Simulation summary

formula & system & functional & remark & result \\
\hline
nitrogen-containing SiO2 on the (001) surface of silicon & Si atom (bonded to 1 O at 1.66 Å, 1 N at 1.70 Å and 2 Si at 2.33 to 2.42 Å; bonded to the added N; 1.1 Å into the Si from the interface) at a regular Si-Si bond with added N (charge -1; 1.0 Å into the Si from the interface) in a stack & r2SCAN ΔSCF on HSE06 geometries & atoms' shifts narrowly missed their lab check; one small model of the interface; the frozen core made Si's shifts 12% too large in test molecules & Si 2p core-level shift relative to the same atom in the defect-free structure -0.14 eV \\
4H-SiC(11-20) surface covered with nitrided SiO2 & Si atom (bonded to 1 H at 1.78 Å and 4 C at 1.89 to 1.95 Å; bonded to the added H; 6.8 Å into the 4H-SiC from the interface) at interstitial H (charge -1; 6.8 Å into the 4H-SiC from the interface) in a stack & HSE06 ΔSCF & atoms' shifts narrowly missed their lab check; one small model of the interface; the frozen core made Si's shifts 12% too large in test molecules & Si 2p binding energy minus its average over interior sites of the 4H-SiC without the defect -0.54 eV \\
zircon-type hafnium orthosilicate & Si on the Hf site complexed with B replacing Si (Si(Hf)–B(Si)), charge -1, atom: Si with 5 O at 1.70 to 1.91 Å, part of the defect & HSE06 ΔSCF on r2SCAN geometries & such values missed their lab check; the frozen core may make Si's shifts 10 to 20% too large & ΔBE(Si 2p) vs. defect-free bulk 1.58 eV \\
Si4O5N2/Si(001) interface & Si atom (bonded to 1 H at 1.50 Å and 3 Si at 2.32 to 2.36 Å; 4.6 Å from the defect's centre; 0.9 Å into the Si from the interface) at interstitial H (charge +1; 1.3 Å into the Si from the interface) in a stack & r2SCAN ΔSCF on HSE06 geometries & atoms' shifts narrowly missed their lab check; one small model of the interface; the frozen core made Si's shifts 12% too large in test molecules & ΔBE(Si 2p) vs. the interior mean of defect-free Si 0.24 eV \\
4H-carborundum & N at an interstitial site complexed with S replacing C (N(i)–S(C)), 4H polytype, charge +1, on the C site with 4 Si at 1.88 to 1.90 Å, atom: Si with 3 C at 1.87 to 2.10 Å, 1 N at 1.90 Å and 1 S at 2.19 Å, 1.9 Å from the defect & PBEsol ΔSCF on r2SCAN geometries & such values missed their lab check; the frozen core may make Si's shifts 10 to 20% too large & Si 2p core-level shift relative to the same site in the perfect crystal 0.79 eV; ΔE_B(Si 2p) relative to the perfect-crystal Si site average 0.77 eV \\
elemental silicon-I & Te at a substitutional site complexed with Sn at a substitutional site (Te(Si)–Sn(Si)), charge 0, atom: Si with 3 Si at 2.33 to 2.34 Å and 1 Te at 2.63 Å, 2.6 Å from the defect & HSE06 ΔSCF on r2SCAN geometries & such values missed their lab check; one k-point can split like atoms by about 0.3 eV; the frozen core may make Si's shifts 10 to 20% too large; less sure, as charge may have moved towards the hole & ΔBE(Si 2p) vs. defect-free bulk 0.17 eV \\
SiO2 on InGaZnO4 (both amorphous, model 2) & Si atom (bonded to 3 O at 1.61 to 1.62 Å and 1 N at 1.69 Å; bonded to the added N; 5.2 Å into the amorphous SiO2 from the other interface) at an O vacancy with added NH (charge 0; 6.3 Å into the amorphous SiO2 from the interface) in a stack & HSE06 ΔSCF & atoms' shifts narrowly missed their lab check; one small model of the interface; the frozen core made Si's shifts 12% too large in test molecules & Si 2p CLS vs. mean BE inside defect-free a-SiO2 -0.41 eV \\